DFT results

compound	symmetry	system	functional	remark	result
PdNi2	I4/mmm	(101) surface, 5.2 Å film	PBE	-	work function 4.66 eV
CoCu2	I4/mmm, #139	-	r2SCAN	-	density of states within about 0.2 eV of the Fermi level 0.659 states/eV per atom; mean Fermi velocity 4.116 10⁵ m/s; spin polarisation near the Fermi level -59.03 %; largest spin moment on one atom 1.889 μB
TaSi4C5	P3m1, #156	As substituting for C (As_C) (site 3 of 5), 1-in-20 replacement	r2SCAN	-	density of states within about 0.4 eV of the Fermi level 0.156 states/eV per atom
TaWSe4	C2/m, #12	-	optB88-vdW	doubtful	density of states within about 0.4 eV of the Fermi level 0.461 states/eV per atom
PbCdSeTe	R3m	(11-20) surface, 4.4 Å film	LDA	-	ionization potential 5.36 eV
ordered Na0.5K0.5Cl	P4/mmm, #123	-	MACE-MPA-0 (machine-learned potential)	-	elastic constant C44 7.51 GPa; Poisson's ratio (Hill average) 0.264; longitudinal speed of sound in a polycrystal 3.948 km/s; transverse speed of sound in a polycrystal 2.234 km/s; elastic Debye temperature 242.0 K
PtNiCuAl2	P3m1, #156	-	EAM (force field)	-	lowest optical phonon at the zone centre (negative if imaginary) 37.45 cm⁻¹
MgS	P63mc	neutral Mg interstitial, 64-atom cell, S-rich	PBEsol	-	formation energy 6.05 eV
Zr3WMo2N6	P1, #1	neutral Mo antisite on the Zr site (Mo_Zr) (site 2 of 3), pure-element reservoirs, 36-atom supercell	r2SCAN	-	formation energy 2.31 eV
PdAuSn8	C222, #21	-	PBEsol	doubtful: it includes the strain energy of another functional's geometry	formation energy -0.21 eV/atom
ordered Ga0.4In0.6As	Cm, #8	Ge substituting for In (Ge_In) (site 3 of 3), 1-in-9 replacement	r2SCAN+D3(BJ)	doubtful	substitution energy 1.07 eV
SnGeO4	F222	-	PBEsol	-	density 5.804 g/cm³; mean distance to the nearest neighbour 1.925 Å; mean distance from Sn to its 6 nearest neighbours 2.042 Å; mean distance from Ge to its 6 nearest neighbours 1.934 Å
HgP4	P21/c	neutral P-on-Hg antisite, 40-atom cell	PBEsol	-	calculated widest gap near the Fermi level 0.329 eV; calculated gap between filled and empty levels 0.021 eV
LiInAsCl	R3m, #160	(11-20) face, 8.4 Å thick film	PBEsol	-	surface energy 0.42 J/m2
2H-copper aluminum oxide	-	neutral Al antisite on the Cu site (Al_Cu), pure-element reservoirs, 32-atom supercell	PBEsol	-	formation energy -0.53 eV
ScAlO3	R32	F substituting for O (next to 2 Al), 16.7% F	PBE	-	lattice constant a 5.238 Å; lattice constant c 13.54 Å; mean distance from the doped site to its 2 nearest neighbours 2.088 Å; change in volume per atom 3.818 %